Hf27C18N9H in P3m1, #156, spin polarization neglected by DFT-r2SCAN => ρ 12.93 g/cm3, crystal binding energy relative to isolated atoms 7.80 eV atom⁻¹, Fermi-level density of states 0.154 per eV per atom
CaCuO2 in P4/mmm by r2SCAN+U => total magnetic moment per atom 0.0 μB per atom
Ti8Hg4CN3 in P-3m1, (10-10) surface by DFT-r2SCAN => WF 4.0 eV
AlScCO in R-3m, #166 by DD-RSH-CAM => calculated energy band gap 1.4 eV
PbTe2 in I4/mcm, #140 by DFT-PBEsol => ρ 7.97 g/cm3, energy above the convex hull of competing phases 55 meV atom⁻¹, Fermi-level density of states 0.14 per eV per atom
La8P4Se3 in C2/m by DFT-r2SCAN => mean atomic volume 30 A^3/atom
In2HgO4 in Fd-3m, #227 by DFT-r2SCAN => mean atomic volume 14 A^3/atom
InIrGd in P-62m, #189 by r2SCAN+rVV10 => ρ 12.09 g/cm3, energy above the convex hull of competing phases -7 meV atom⁻¹, crystal binding energy relative to isolated atoms 5.60 eV atom⁻¹, Fermi-level density of states 0.65 per eV per atom
3C-AlN(1 1 0) surface by the study of adsorption in HSE06 (starting from r2SCAN's structures) => HSE06 adsorption energy of H 0.39 eV
GaPt2Mg2(0 1 3) surface in Immm, #71 by DFT-r2SCAN => surface energy 1.2 J/m²
DyPdBi in F-43m by DFT-r2SCAN => G 43 GPa, elastic modulus 111 GPa
Cu2SiSe3 in Cc, #9 by r2SCAN+rVV10 => calculated min. direct gap 0.72 eV